When the recoil ejection of AlBr2 from the surface of initially bare Al(110), then modified (added Br: 8.9 per nm²) (kick along the outward normal to the group AlBr2 as a whole, which has 2 Al-Br bonds to the surface and whose Al lies 1.16 Å below the highest atom, 0.90 nm² cell at 0 K, one trajectory after a recoil of 2.983 eV) is calculated with r2SCAN molecular dynamics, the emission angle θ with respect to the surface normal as the AlBr3 comes clear is 26 °, the lateral KE of the ejected AlBr3 as it comes clear is 0.03 eV, the kinetic energy of AlBr3 in its center-of-mass frame as it clears the surface is 0.51 eV, the kinetic energy of the substrate when the AlBr3 group clears the surface is 0.80 eV and the largest slab-atom displacement at the moment the ejected AlBr3 comes clear is 0.64 Å.